Calculated properties

Q: What does PBEsol on HSE06 geometries give for a pair made of a substitutional B dopant and a substitutional Be dopant in cubic diamond (carbon) (charge 0, spin 1/2, about Cs symmetry, nucleus: C with 3 C at 1.49 to 1.54 Å and 1 Be at 1.60 Å, 2.76 Å from the atom with the most spin, mean of 2 alike) (remark: probably depends on the cell's size)?
A: The isotropic ¹³C hyperfine coupling a is 5.19 MHz, the axial ¹³C hyperfine coupling b (A∥ = a + 2b) is 5.95 MHz and the net spin on the atom (in its Voronoi cell) is 0.044 electrons.

Task: estimate the r²SCAN on HSE06 geometries result for Pt on Si's site in 4H-SiC (space group P63mc) (4H polytype, charge +1, spin 1/2, on the hexagonal site of Si, about Cs symmetry, nucleus: C with 3 Si at 1.86 to 1.87 Å and 1 Pt at 2.07 Å, 2.07 Å from the atom with the most spin) (remark: in a test radical the isotropic part was over 25% off the all-electron value).
Answer: isotropic ¹³C hyperfine coupling a 57.7 MHz and axial ¹³C hyperfine coupling b (A∥ = a + 2b) 24.0 MHz